Relaxed structures from a DFT study of a C vacancy near the interface of SiO2 on 4H-SiC(11-20)

They can include metastable forms and reference structures, such as a clean host or a free molecule. Learned potentials proposed many of the starting structures, and made any amorphous part.

A periodic cell (C79H4O57Si106, charge -1, net moment 1 μB), relaxed in r2SCAN:
246
Lattice="10.6618 0 0 0 10.0772 0 0.455 0.5969 26.1351" pbc="T T T"
C 8.081 2.129 0.516
Si 2.784 0.172 0.623
C 2.8 2.095 0.586
C 6.398 9.534 0.613
Si 8.098 0.227 0.711
Si 4.547 5.204 0.72
C 4.529 7.094 0.655
C 10.027 7.239 0.732
Si 6.321 7.639 0.661
Si 0.996 2.652 0.772
Si 6.306 2.739 0.768
C 0.909 4.548 0.769
C 6.313 4.612 0.808
Si 9.896 5.369 0.776
C 1.065 9.532 0.754
Si 1.153 7.687 0.884
Si 8.997 2.746 2.137
Si 0.106 0.19 2.227
Si 5.427 0.166 2.163
Si 3.673 2.686 2.191
C 3.659 4.57 2.237
C 7.247 7.123 2.215
Si 9.025 7.788 2.231
C 3.653 9.634 2.193
C 8.994 9.675 2.222
C 0.097 2.074 2.262
C 5.438 2.054 2.254
C 9.001 4.637 2.253
Si 1.885 5.18 2.286
Si 7.223 5.239 2.306
Si 3.697 7.729 2.252
C 1.96 7.051 2.363
C 2.772 2.078 3.742
C 8.11 2.104 3.714
C 6.337 9.632 3.72
Si 2.781 0.185 3.754
Si 8.108 0.211 3.759
Si 0.989 2.702 3.803
Si 6.327 2.697 3.786
C 0.989 4.582 3.808
C 6.319 4.588 3.805
Si 4.549 5.216 3.788
Si 9.882 5.229 3.796
C 4.589 7.116 3.771
C 9.893 7.132 3.772
Si 1.014 7.738 3.822
Si 6.357 7.748 3.765
C 1.007 9.629 3.763
Si 0.115 0.195 5.317
Si 5.447 0.182 5.291
C 0.108 2.083 5.333
C 5.443 2.075 5.316
Si 3.662 2.701 5.306
Si 8.994 2.711 5.294
C 3.655 4.59 5.317
C 8.978 4.597 5.304
Si 1.884 5.222 5.343
Si 7.201 5.222 5.337
C 1.902 7.119 5.338
C 7.232 7.12 5.302
Si 3.678 7.74 5.313
Si 9.005 7.75 5.314
C 3.672 9.63 5.292
C 8.997 9.642 5.294
Si 2.786 0.187 6.848
Si 8.117 0.188 6.845
C 2.78 2.08 6.843
C 8.11 2.079 6.836
Si 9.882 5.219 6.83
C 4.567 7.112 6.839
C 9.902 7.121 6.836
Si 6.343 7.738 6.845
C 1.005 9.649 6.849
C 6.339 9.628 6.831
Si 1.002 2.716 6.89
Si 6.328 2.703 6.864
C 0.99 4.596 6.851
C 6.298 4.59 6.866
Si 4.508 5.217 6.883
Si 1.014 7.763 6.862
C 8.979 4.582 8.331
Si 10.796 0.208 8.415
C 5.443 2.08 8.401
C 10.803 2.109 8.449
Si 3.647 2.706 8.404
Si 9.019 2.705 8.386
C 3.586 4.591 8.436
Si 7.23 5.215 8.383
C 7.246 7.111 8.368
C 1.913 7.172 8.372
Si 3.686 7.74 8.375
Si 9.026 7.74 8.383
C 3.682 9.628 8.38
C 9.016 9.634 8.376
Si 5.451 10.261 8.385
Si 1.714 5.3 8.485
Si 10.076 5.186 9.739
C 2.793 2.055 9.932
C 8.13 2.065 9.925
Si 6.353 2.686 9.942
C 6.367 4.574 9.923
Si 4.575 5.195 9.933
C 4.593 7.091 9.892
C 9.933 7.11 9.896
Si 1.036 7.735 9.929
Si 6.368 7.723 9.908
C 1.018 9.627 9.946
C 6.351 9.615 9.915
Si 2.789 10.249 9.931
Si 8.131 10.246 9.92
Si 1.025 2.796 10.104
Si 3.699 2.66 11.448
C 9.142 4.574 11.384
Si 1.971 5.053 11.428
Si 7.325 5.197 11.425
C 1.936 7.042 11.44
C 7.298 7.092 11.428
Si 3.703 7.679 11.426
Si 9.07 7.713 11.438
C 5.471 2.044 11.492
Si 9.037 2.687 11.458
C 3.773 4.531 11.491
C 3.687 9.58 11.46
C 9.018 9.602 11.451
Si 5.454 10.233 11.459
Si 10.794 10.237 11.494
C 10.773 2.029 11.586
C 2.76 2.011 12.932
Si 10.002 5.207 12.936
C 4.674 7.017 12.897
Si 6.408 7.718 12.944
C 8.109 2.034 12.993
Si 6.363 2.674 13.04
C 6.444 4.557 13.005
Si 4.652 5.141 13.006
C 9.976 7.089 12.988
Si 1.101 7.699 12.995
C 1.023 9.58 13.019
C 6.326 9.609 12.99
Si 2.783 10.207 12.997
Si 8.106 10.212 12.982
Si 1.039 2.699 13.1
C 1.119 4.589 13.079
Si 3.599 2.575 14.447
Si 9.005 2.711 14.436
Si 3.882 7.655 14.395
C 9.085 4.589 14.46
Si 7.335 5.277 14.483
C 7.291 7.137 14.495
C 2.102 7.177 14.532
Si 9.051 7.678 14.51
C 3.746 9.497 14.489
C 9.01 9.535 14.463
Si 10.72 10.186 14.516
C 5.387 2.02 14.575
C 10.745 2.003 14.619
C 3.772 4.478 14.594
Si 2.028 5.298 14.6
Si 5.474 10.199 14.582
H 8.516 9.905 15.369
H 2.903 2.074 15.649
O 4.786 7.234 15.735
O 1.006 5.032 15.849
O 9.736 6.902 15.84
O 3.079 9.448 15.818
O 6.226 9.439 15.842
O 5.499 2.668 15.898
O 6.482 4.977 15.851
Si 10.058 5.292 15.898
O 0.577 9.432 15.875
O 8.452 2.336 15.957
O 0.342 2.389 16.037
Si 5.029 4.265 15.985
Si 6.323 7.79 15.961
Si 1.802 8.376 15.952
Si 9.675 2.796 16.945
O 9.616 4.418 17.211
O 1.671 7.58 17.349
O 4.403 4.613 17.427
O 6.958 7.454 17.43
O 9.626 2.068 18.356
Si 1.729 7.784 18.941
Si 7.173 8.096 18.91
Si 4.569 4.289 18.986
O 8.607 8.864 18.978
O 5.865 9.027 19.143
O 3.297 8.06 19.228
O 3.957 2.851 19.308
O 0.626 8.906 19.35
O 6.133 4.291 19.374
O 3.773 10.457 19.613
O 1.409 6.463 19.836
Si 9.306 2.106 19.93
O 3.786 5.363 19.886
Si 4.418 9.025 19.853
Si 9.834 9.202 20.001
O 7.207 7.061 20.149
Si 3.3 1.745 20.249
O 7.759 2.426 20.226
O 1.701 1.944 20.258
O 9.696 0.654 20.474
O 10.177 3.207 20.729
Si 6.869 3.683 20.681
Si 2.488 5.7 20.783
Si 1 2.964 21.301
O 1.792 4.371 21.366
O 7.737 4.855 21.359
O 9.723 8.394 21.389
O 4.598 8.649 21.415
Si 7.176 6.345 21.599
O 3.702 1.779 21.812
O 5.777 3.259 21.77
O 3.02 6.605 22.024
O 5.658 6.362 22.174
Si 4.408 7.37 22.389
Si 4.981 2.209 22.682
O 8.109 7.003 22.743
O 1.003 2.307 22.791
Si 8.982 8.359 22.817
O 5.891 0.928 22.984
O 7.982 9.587 23.119
Si 7.184 0.668 23.921
O 8.063 2.037 23.921
O 4.397 7.904 23.91
O 10.022 3.781 24.041
O 10.126 8.295 23.965
O 4.511 2.899 24.05
Si 0.841 3.144 24.165
O 2.207 4.033 24.335
O 7.572 4.571 24.43
Si 8.625 3.314 24.747
Si 3.616 3.677 25.13
Si 3.944 8.365 25.381
Si 10.284 8.996 25.407
O 6.46 10.479 25.374
O 4.297 5.108 25.528
Si 7.745 5.807 25.502
O 7.425 7.431 25.459
O 0.946 9.975 25.526
O 3.853 10.005 25.479
O 9.125 10.128 25.518
O 0.74 2.467 25.635
H 5.994 2.895 25.738
O 9.357 5.668 25.667
O 2.452 7.761 25.695
H 1.891 5.541 26.034

A periodic cell (C79H4O57Si106), relaxed in r2SCAN:
246
Lattice="10.6618 0 0 0 10.0772 0 0.455 0.5969 26.1351" pbc="T T T"
C 8.122 2.098 0.518
Si 2.822 0.137 0.614
C 2.844 2.059 0.576
C 6.435 9.504 0.611
Si 8.137 0.195 0.71
Si 4.591 5.171 0.717
C 4.57 7.06 0.659
C 10.066 7.203 0.74
Si 6.361 7.608 0.66
C 1.103 9.493 0.749
Si 1.038 2.613 0.754
Si 6.349 2.708 0.765
C 0.951 4.511 0.767
C 6.356 4.58 0.815
Si 9.94 5.334 0.785
Si 1.192 7.65 0.887
Si 9.04 2.711 2.132
Si 5.465 0.132 2.159
Si 0.143 0.15 2.217
C 0.139 2.034 2.246
Si 3.717 2.649 2.176
C 3.705 4.533 2.235
C 7.287 7.091 2.221
Si 3.736 7.693 2.249
Si 9.063 7.753 2.235
C 3.692 9.597 2.19
C 9.03 9.64 2.227
C 5.481 2.02 2.252
C 9.048 4.602 2.271
Si 1.931 5.141 2.277
Si 7.269 5.207 2.308
C 1.999 7.012 2.371
Si 2.818 0.145 3.742
C 2.815 2.037 3.729
C 8.152 2.07 3.716
C 6.373 9.598 3.722
Si 8.144 0.177 3.757
Si 1.032 2.656 3.774
Si 6.371 2.665 3.778
C 1.04 4.538 3.804
C 6.372 4.555 3.815
Si 4.6 5.179 3.778
Si 9.933 5.194 3.811
C 4.627 7.079 3.776
C 9.93 7.096 3.789
Si 1.053 7.695 3.826
Si 6.395 7.714 3.766
C 1.045 9.582 3.756
Si 0.149 0.13 5.301
Si 5.48 0.149 5.283
C 0.144 2.02 5.292
C 5.487 2.043 5.312
Si 3.707 2.659 5.282
Si 9.039 2.675 5.287
C 3.717 4.55 5.314
C 9.043 4.562 5.344
Si 1.941 5.179 5.324
Si 7.27 5.191 5.341
C 7.265 7.087 5.315
Si 3.713 7.701 5.311
Si 9.036 7.715 5.324
C 3.704 9.59 5.287
C 9.025 9.606 5.301
C 1.937 7.071 5.356
Si 8.142 0.168 6.841
C 2.813 2.034 6.819
C 8.152 2.066 6.838
Si 1.028 2.648 6.811
C 1.032 4.531 6.821
C 6.365 9.6 6.83
Si 2.809 10.213 6.83
Si 6.379 2.675 6.851
C 6.404 4.565 6.885
Si 4.613 5.188 6.851
Si 9.936 5.193 6.884
C 4.592 7.078 6.851
C 9.916 7.088 6.869
Si 1.037 7.667 6.893
Si 6.368 7.712 6.85
C 1.036 9.569 6.851
C 10.795 2.032 8.341
C 5.49 2.042 8.382
Si 3.727 2.655 8.352
Si 9.043 2.697 8.393
C 3.737 4.538 8.372
Si 1.917 4.982 8.405
Si 7.29 5.212 8.438
C 7.254 7.103 8.398
Si 3.679 7.673 8.39
Si 9.021 7.735 8.4
C 3.683 9.575 8.372
C 9.016 9.62 8.383
Si 5.467 10.225 8.373
Si 10.798 10.231 8.373
C 9.123 4.59 8.477
C 1.892 6.988 8.456
Si 1.12 2.764 9.751
C 2.835 2.034 9.872
C 8.125 2.089 9.923
Si 6.345 2.699 9.936
Si 4.556 5.208 9.928
C 4.582 7.1 9.919
Si 6.358 7.74 9.927
C 1.019 9.638 9.919
C 6.343 9.63 9.925
Si 2.799 10.235 9.905
Si 8.121 10.27 9.919
C 6.348 4.59 9.954
C 9.899 7.172 9.958
Si 1.02 7.748 9.951
Si 9.996 5.307 10.104
C 10.81 2.205 11.422
Si 3.636 2.709 11.418
C 3.562 4.597 11.421
Si 3.688 7.741 11.445
Si 10.792 10.332 11.441
C 5.426 2.104 11.478
Si 9.007 2.743 11.453
C 8.991 4.622 11.52
Si 7.222 5.243 11.489
Si 1.729 5.324 11.514
C 7.262 7.141 11.464
C 1.903 7.187 11.502
Si 9.03 7.795 11.491
C 3.67 9.628 11.46
C 9.008 9.685 11.465
Si 5.429 10.283 11.456
C 2.715 2.077 12.906
C 4.617 7.068 12.916
C 8.074 2.097 12.992
Si 6.308 2.729 13.034
Si 1 2.784 13.04
C 6.312 4.61 13.028
Si 4.513 5.194 13
Si 9.899 5.277 13.032
C 9.924 7.164 13.037
Si 1.039 7.815 13.04
Si 6.355 7.778 12.967
C 0.971 9.694 13.009
C 6.29 9.67 12.993
Si 2.747 10.276 12.988
Si 8.069 10.278 12.995
C 1.026 4.672 13.121
Si 3.538 2.631 14.436
Si 3.825 7.725 14.411
Si 8.944 2.779 14.455
C 8.978 4.661 14.527
Si 7.228 5.347 14.519
C 7.225 7.207 14.518
C 3.699 9.568 14.482
C 8.962 9.61 14.483
Si 10.671 10.277 14.519
C 5.332 2.082 14.563
C 10.69 2.093 14.57
C 3.672 4.538 14.605
Si 1.944 5.38 14.647
C 2.04 7.264 14.555
Si 8.984 7.754 14.558
Si 5.427 10.265 14.583
H 8.47 9.998 15.382
H 2.845 2.1 15.625
O 4.72 7.312 15.753
O 3.042 9.538 15.812
O 6.169 9.513 15.847
O 5.449 2.74 15.874
O 0.914 5.136 15.884
O 6.377 5.067 15.885
O 9.648 6.978 15.894
O 0.541 9.53 15.873
O 8.436 2.363 15.978
O 0.324 2.508 15.974
Si 4.941 4.322 16
Si 9.963 5.366 15.964
Si 6.258 7.865 15.989
Si 1.764 8.47 15.977
Si 9.673 2.838 16.95
O 9.562 4.452 17.257
O 4.304 4.624 17.442
O 6.908 7.529 17.441
O 1.653 7.664 17.36
O 9.708 2.071 18.337
Si 7.152 8.156 18.929
Si 4.535 4.258 18.991
Si 1.737 7.806 18.963
O 8.609 8.884 18.978
O 3.328 7.997 19.233
O 5.85 9.102 19.167
O 4.071 2.751 19.26
O 6.101 4.356 19.355
O 0.643 8.936 19.378
O 3.627 10.395 19.651
O 1.386 6.48 19.835
Si 9.313 2.117 19.901
O 3.691 5.24 19.929
Si 4.397 9.021 19.872
Si 9.837 9.216 20.009
O 7.757 2.464 20.103
Si 3.303 1.748 20.239
O 1.727 2.075 20.226
O 7.18 7.107 20.152
O 9.682 0.67 20.47
Si 6.876 3.705 20.623
O 10.149 3.209 20.742
Si 2.432 5.706 20.815
Si 0.975 3.002 21.316
O 7.751 4.871 21.302
O 9.727 8.398 21.39
O 4.609 8.645 21.428
O 1.675 4.446 21.465
Si 7.174 6.348 21.581
O 5.83 3.239 21.74
O 3.728 1.796 21.795
O 3.014 6.625 22.02
O 5.653 6.335 22.152
Si 4.417 7.356 22.386
Si 5.02 2.206 22.657
O 8.108 6.989 22.733
O 1.018 2.28 22.776
Si 8.993 8.337 22.821
O 5.914 0.916 22.976
O 8.001 9.565 23.134
Si 7.201 0.652 23.919
O 8.094 2.011 23.926
O 4.433 7.866 23.915
O 4.566 2.896 24.032
O 10.061 3.758 24.049
O 10.14 8.253 23.967
Si 0.877 3.11 24.157
O 2.246 3.994 24.334
O 7.611 4.546 24.432
Si 8.663 3.287 24.744
Si 3.661 3.649 25.118
Si 3.982 8.327 25.382
Si 10.32 8.956 25.405
O 6.49 10.457 25.379
O 4.336 5.078 25.531
Si 7.786 5.776 25.505
O 7.468 7.4 25.465
O 0.99 9.926 25.521
O 3.891 9.966 25.477
O 9.171 10.095 25.526
O 0.781 2.423 25.625
H 6.034 2.868 25.736
O 9.395 5.631 25.684
O 2.494 7.717 25.706
H 1.927 5.507 26.03

A periodic cell (C79H4O57Si106), relaxed in r2SCAN:
246
Lattice="10.6618 0 0 0 10.0772 0 0.455 0.5969 26.1351" pbc="T T T"
C 8.101 2.117 0.526
Si 2.802 0.16 0.624
C 2.823 2.083 0.589
C 6.417 9.523 0.617
Si 8.118 0.215 0.715
Si 4.57 5.194 0.727
C 4.551 7.083 0.662
C 10.05 7.224 0.743
Si 6.343 7.627 0.665
Si 1.019 2.639 0.779
Si 6.328 2.728 0.772
C 0.934 4.534 0.804
C 6.336 4.6 0.821
Si 9.921 5.355 0.794
C 1.084 9.517 0.76
Si 1.174 7.672 0.893
Si 9.018 2.732 2.142
Si 0.124 0.175 2.229
Si 5.446 0.154 2.164
Si 3.694 2.673 2.191
C 7.27 7.111 2.224
Si 9.047 7.774 2.237
C 3.672 9.621 2.199
C 9.012 9.661 2.231
C 5.458 2.042 2.26
C 0.117 2.06 2.271
C 3.685 4.557 2.25
C 9.028 4.623 2.278
Si 1.912 5.167 2.318
Si 7.249 5.227 2.313
Si 3.719 7.718 2.255
C 1.982 7.037 2.379
C 2.788 2.065 3.745
C 8.129 2.089 3.723
C 6.354 9.618 3.728
Si 2.797 0.173 3.751
Si 8.125 0.196 3.762
Si 1.008 2.685 3.808
Si 6.346 2.685 3.787
C 6.35 4.575 3.819
Si 4.577 5.205 3.792
Si 9.912 5.213 3.819
C 4.612 7.104 3.78
C 9.917 7.115 3.786
Si 1.036 7.721 3.831
Si 6.381 7.735 3.768
C 1.024 9.613 3.77
C 1.019 4.566 3.862
Si 0.13 0.175 5.315
Si 5.459 0.169 5.287
C 0.124 2.07 5.339
C 5.449 2.062 5.315
Si 3.675 2.69 5.298
Si 9.009 2.69 5.297
C 3.687 4.58 5.331
C 9.028 4.577 5.343
Si 7.25 5.209 5.341
C 7.258 7.106 5.312
Si 3.702 7.732 5.314
Si 9.029 7.731 5.32
C 3.683 9.62 5.296
C 9.013 9.621 5.302
Si 1.918 5.209 5.401
C 1.926 7.1 5.357
Si 2.791 0.181 6.839
C 8.095 2.044 6.826
C 2.783 2.074 6.839
C 4.593 7.116 6.846
Si 6.367 7.729 6.847
C 1.017 9.617 6.848
C 6.342 9.614 6.836
Si 8.119 10.229 6.843
Si 1.007 2.693 6.891
Si 6.328 2.687 6.854
C 6.353 4.576 6.86
Si 4.589 5.221 6.853
Si 9.92 5.2 6.885
C 9.925 7.094 6.853
Si 1.036 7.735 6.868
C 1.039 4.586 6.999
C 10.732 2.025 8.375
C 5.434 2.073 8.4
Si 3.652 2.713 8.382
Si 8.971 2.658 8.361
C 8.987 4.539 8.364
C 3.737 4.593 8.393
Si 7.241 5.202 8.392
C 7.259 7.093 8.382
C 1.948 7.164 8.394
Si 9.046 7.678 8.398
Si 3.713 7.764 8.379
C 9.008 9.578 8.387
C 3.676 9.653 8.388
Si 10.772 10.229 8.384
Si 5.454 10.26 8.382
Si 2.014 5.299 8.562
C 8.103 2.046 9.924
C 2.68 2.16 9.902
Si 0.788 2.742 9.948
Si 6.333 2.686 9.937
C 6.378 4.572 9.932
Si 9.924 4.978 9.917
Si 4.626 5.216 9.923
C 9.982 6.987 9.919
C 4.604 7.112 9.899
Si 1.046 7.739 9.93
Si 6.377 7.73 9.913
C 0.99 9.627 9.931
C 6.34 9.618 9.917
Si 8.119 10.226 9.917
Si 2.747 10.295 9.916
Si 2.028 5.302 11.311
Si 3.638 2.708 11.424
C 7.289 7.095 11.437
Si 9.073 7.684 11.444
Si 3.724 7.754 11.423
C 3.67 9.644 11.443
C 9.002 9.583 11.446
C 10.716 2.044 11.542
C 5.421 2.077 11.473
Si 8.959 2.661 11.486
C 9.001 4.543 11.475
C 3.743 4.58 11.452
Si 7.253 5.202 11.463
C 1.959 7.165 11.46
Si 10.764 10.24 11.479
Si 5.437 10.266 11.451
C 2.722 2.046 12.906
C 1.092 4.631 12.9
Si 9.957 5.222 12.938
C 4.659 7.052 12.894
Si 6.394 7.741 12.949
C 8.053 2.026 13.009
Si 1.008 2.733 13.031
Si 6.308 2.688 13.039
C 6.379 4.571 13.02
Si 4.609 5.174 12.999
C 9.965 7.102 12.998
Si 1.081 7.751 13.008
C 0.996 9.621 13.009
C 6.297 9.629 12.984
Si 2.758 10.245 12.988
Si 8.077 10.207 12.985
Si 3.552 2.603 14.432
Si 8.965 2.728 14.441
Si 3.862 7.689 14.393
C 9.04 4.606 14.458
Si 2.005 5.332 14.515
Si 7.291 5.3 14.49
C 2.081 7.207 14.519
C 7.27 7.161 14.498
Si 9.032 7.697 14.52
C 3.715 9.527 14.479
C 8.992 9.553 14.465
Si 10.698 10.223 14.507
C 5.335 2.041 14.565
C 10.718 2.047 14.578
C 3.725 4.505 14.567
Si 5.443 10.224 14.581
H 8.497 9.925 15.37
H 2.848 2.103 15.628
O 0.957 5.01 15.713
O 4.763 7.264 15.728
O 9.722 6.915 15.84
O 3.057 9.47 15.809
O 6.199 9.467 15.834
O 5.453 2.7 15.876
O 6.434 5.006 15.853
Si 10.025 5.303 15.88
O 0.561 9.464 15.859
O 0.336 2.412 15.994
O 8.448 2.35 15.97
Si 4.98 4.295 15.983
Si 6.3 7.819 15.969
Si 1.779 8.398 15.957
Si 9.69 2.806 16.942
O 9.638 4.431 17.203
O 1.648 7.592 17.342
O 4.353 4.626 17.423
O 6.942 7.481 17.426
O 9.679 2.078 18.349
Si 1.723 7.788 18.942
Si 7.162 8.117 18.915
Si 4.547 4.287 18.984
O 8.604 8.871 18.973
O 5.853 9.049 19.14
O 3.299 8.046 19.208
O 3.973 2.829 19.287
O 0.623 8.914 19.345
O 6.115 4.312 19.355
O 3.725 10.441 19.616
O 1.398 6.47 19.836
Si 9.314 2.114 19.919
O 3.756 5.34 19.894
Si 4.404 9.024 19.851
Si 9.831 9.207 20.001
O 7.194 7.078 20.147
Si 3.296 1.747 20.246
O 7.761 2.448 20.16
O 1.701 1.976 20.257
O 9.686 0.66 20.466
Si 6.87 3.693 20.649
O 10.167 3.206 20.747
Si 2.468 5.705 20.794
Si 0.993 2.974 21.315
O 7.737 4.862 21.331
O 1.761 4.391 21.395
O 9.725 8.399 21.389
O 4.592 8.645 21.41
Si 7.174 6.347 21.591
O 3.714 1.785 21.804
O 5.8 3.247 21.752
O 3.014 6.613 22.026
O 5.655 6.356 22.167
Si 4.408 7.368 22.386
Si 4.996 2.21 22.671
O 8.11 6.999 22.737
O 1.017 2.302 22.799
Si 8.988 8.351 22.82
O 5.899 0.926 22.989
O 7.991 9.579 23.132
Si 7.191 0.662 23.924
O 8.077 2.026 23.932
O 4.41 7.895 23.911
O 4.53 2.905 24.041
O 10.133 8.278 23.969
O 10.04 3.774 24.054
Si 0.858 3.136 24.174
O 2.221 4.029 24.353
O 7.593 4.563 24.44
Si 8.643 3.303 24.751
Si 3.637 3.67 25.129
Si 3.963 8.351 25.383
Si 10.303 8.978 25.409
O 6.475 10.47 25.383
O 4.318 5.098 25.541
Si 7.769 5.795 25.512
O 7.451 7.419 25.47
O 0.969 9.955 25.532
O 3.871 9.991 25.485
O 9.15 10.114 25.529
O 0.758 2.457 25.646
H 6.013 2.885 25.743
O 9.379 5.649 25.692
O 2.475 7.742 25.71
H 1.928 5.534 26.078

A periodic cell (C79H4O57Si106, charge +1, net moment 1 μB), relaxed in r2SCAN:
246
Lattice="10.6618 0 0 0 10.0772 0 0.455 0.5969 26.1351" pbc="T T T"
C 8.102 2.119 0.518
Si 2.803 0.163 0.612
C 2.823 2.085 0.582
C 6.417 9.525 0.608
Si 8.118 0.218 0.703
Si 4.571 5.196 0.713
C 4.551 7.084 0.656
C 10.049 7.227 0.735
Si 6.342 7.63 0.653
Si 1.02 2.64 0.764
Si 6.329 2.73 0.759
C 0.933 4.536 0.786
C 6.336 4.602 0.81
Si 9.921 5.359 0.778
C 1.085 9.52 0.751
Si 1.174 7.675 0.88
Si 9.019 2.735 2.127
Si 0.123 0.178 2.215
Si 5.446 0.156 2.151
Si 3.696 2.675 2.177
C 3.684 4.559 2.24
C 7.269 7.114 2.217
Si 3.718 7.72 2.242
Si 9.045 7.777 2.223
C 3.673 9.623 2.192
C 9.012 9.664 2.224
C 5.46 2.044 2.253
C 0.118 2.062 2.261
C 9.027 4.626 2.266
Si 1.912 5.17 2.292
Si 7.248 5.23 2.298
C 1.982 7.039 2.37
Si 2.799 0.174 3.739
Si 8.125 0.2 3.749
C 2.791 2.066 3.738
C 8.132 2.093 3.718
C 6.355 9.621 3.721
Si 1.01 2.685 3.79
Si 6.349 2.687 3.774
C 1.016 4.567 3.837
C 6.349 4.577 3.811
Si 4.578 5.206 3.774
Si 9.909 5.218 3.8
C 4.611 7.106 3.773
C 9.915 7.119 3.779
Si 1.034 7.725 3.815
Si 6.379 7.738 3.755
C 1.025 9.615 3.762
Si 0.13 0.175 5.3
Si 5.462 0.171 5.276
C 0.126 2.068 5.329
C 5.457 2.064 5.311
Si 3.681 2.688 5.284
Si 9.011 2.694 5.284
C 3.688 4.58 5.322
C 9.022 4.582 5.333
Si 7.245 5.213 5.327
C 1.924 7.103 5.348
C 7.254 7.109 5.307
Si 3.702 7.733 5.301
Si 9.024 7.737 5.305
C 3.686 9.62 5.29
C 9.012 9.627 5.297
Si 1.92 5.213 5.351
Si 2.797 0.175 6.828
Si 8.123 0.164 6.833
C 2.789 2.07 6.833
C 8.111 2.058 6.83
Si 6.337 2.686 6.847
Si 4.586 5.219 6.841
C 4.589 7.111 6.843
C 9.919 7.104 6.848
Si 6.365 7.733 6.836
C 1.019 9.62 6.846
C 6.347 9.618 6.831
Si 1.015 2.685 6.863
C 1.026 4.579 6.935
C 6.354 4.577 6.863
Si 9.911 5.212 6.857
Si 1.027 7.738 6.853
C 10.759 2.049 8.385
C 5.445 2.071 8.396
Si 3.667 2.694 8.37
Si 8.987 2.671 8.369
C 3.708 4.581 8.398
C 9.014 4.557 8.374
Si 7.238 5.211 8.391
Si 1.983 5.276 8.415
C 1.933 7.138 8.395
C 7.256 7.1 8.38
Si 3.714 7.749 8.374
Si 9.034 7.708 8.38
C 3.679 9.636 8.381
C 9.012 9.601 8.383
Si 10.781 10.231 8.38
Si 5.46 10.254 8.375
C 2.733 2.115 9.904
C 8.111 2.058 9.924
Si 6.336 2.687 9.936
C 6.369 4.576 9.932
Si 9.874 5.129 9.915
Si 4.607 5.216 9.924
C 9.955 7.044 9.919
C 4.599 7.108 9.9
Si 1.041 7.737 9.93
Si 6.376 7.733 9.912
C 1.001 9.623 9.931
C 6.343 9.62 9.918
Si 8.12 10.237 9.917
Si 2.772 10.26 9.916
Si 0.905 2.642 9.95
Si 3.655 2.689 11.439
C 7.287 7.101 11.441
Si 3.724 7.738 11.428
C 5.432 2.073 11.478
C 10.744 2.066 11.533
Si 8.977 2.673 11.474
C 3.717 4.569 11.451
C 9.032 4.559 11.465
Si 7.252 5.21 11.463
Si 2.003 5.28 11.463
C 1.944 7.139 11.462
Si 9.061 7.714 11.463
C 3.673 9.627 11.451
C 9.005 9.604 11.451
Si 10.773 10.24 11.482
Si 5.443 10.259 11.456
C 2.731 2.042 12.916
C 4.654 7.046 12.899
C 8.072 2.039 13.001
Si 6.321 2.688 13.044
C 1.083 4.624 12.976
C 6.382 4.571 13.017
Si 4.607 5.171 13.014
Si 9.952 5.233 12.966
C 9.96 7.111 13.005
Si 6.391 7.742 12.959
Si 1.073 7.753 13.025
C 0.998 9.624 13.014
C 6.301 9.631 12.989
Si 2.764 10.24 12.998
Si 8.08 10.218 12.993
Si 1.017 2.725 13.061
Si 3.563 2.597 14.447
Si 8.969 2.731 14.448
Si 3.862 7.689 14.405
C 9.039 4.61 14.469
Si 7.29 5.303 14.5
C 2.079 7.209 14.531
C 7.266 7.161 14.504
Si 9.024 7.702 14.537
C 3.718 9.527 14.487
C 8.989 9.558 14.472
Si 10.697 10.222 14.521
C 5.349 2.041 14.571
C 10.719 2.044 14.59
C 3.728 4.503 14.583
Si 2.01 5.336 14.579
Si 5.448 10.223 14.591
H 8.495 9.932 15.377
H 2.853 2.091 15.636
O 4.763 7.26 15.733
O 0.956 5.024 15.768
O 9.715 6.919 15.849
O 3.061 9.473 15.814
O 6.202 9.464 15.839
O 5.456 2.693 15.884
O 6.437 5 15.856
Si 10.017 5.306 15.909
O 0.563 9.465 15.866
O 8.444 2.344 15.966
O 0.331 2.421 15.999
Si 4.986 4.288 16.004
Si 6.299 7.817 15.985
Si 1.783 8.403 15.977
Si 9.678 2.799 16.955
O 9.612 4.424 17.213
O 1.65 7.587 17.349
O 4.35 4.625 17.431
O 6.949 7.472 17.43
O 9.671 2.061 18.351
Si 7.167 8.111 18.925
Si 4.546 4.284 18.998
Si 1.726 7.785 18.955
O 8.609 8.864 18.969
O 5.856 9.04 19.134
O 3.302 8.044 19.204
O 3.967 2.826 19.286
O 0.625 8.913 19.344
O 6.116 4.307 19.352
O 3.733 10.439 19.611
O 1.398 6.467 19.843
Si 9.309 2.103 19.927
O 3.756 5.34 19.901
Si 4.408 9.02 19.851
Si 9.832 9.199 20.003
Si 3.293 1.74 20.244
O 7.757 2.439 20.159
O 7.198 7.071 20.152
O 1.698 1.967 20.25
O 9.683 0.65 20.472
Si 6.869 3.687 20.649
O 10.166 3.2 20.741
Si 2.467 5.699 20.803
Si 0.992 2.965 21.309
O 7.738 4.853 21.332
O 1.761 4.382 21.395
O 9.723 8.384 21.384
O 4.596 8.638 21.408
Si 7.175 6.338 21.596
O 5.793 3.243 21.746
O 3.708 1.78 21.803
O 3.013 6.608 22.033
O 5.655 6.347 22.167
Si 4.41 7.361 22.384
Si 4.993 2.203 22.664
O 8.11 6.989 22.744
O 1.013 2.292 22.793
Si 8.988 8.342 22.815
O 5.898 0.92 22.979
O 7.993 9.572 23.128
Si 7.191 0.658 23.912
O 8.076 2.023 23.925
O 4.418 7.893 23.907
O 4.534 2.897 24.038
O 10.041 3.775 24.047
O 10.135 8.274 23.964
Si 0.857 3.131 24.163
O 2.22 4.024 24.346
O 7.589 4.561 24.432
Si 8.642 3.303 24.735
Si 3.638 3.67 25.116
Si 3.964 8.353 25.372
Si 10.305 8.981 25.397
O 6.475 10.47 25.375
O 4.316 5.098 25.532
Si 7.768 5.797 25.496
O 7.45 7.422 25.462
O 0.973 9.954 25.524
O 3.873 9.993 25.479
O 9.154 10.116 25.523
O 0.756 2.454 25.639
H 6.011 2.882 25.736
O 9.377 5.652 25.68
O 2.477 7.743 25.704
H 1.922 5.533 26.056
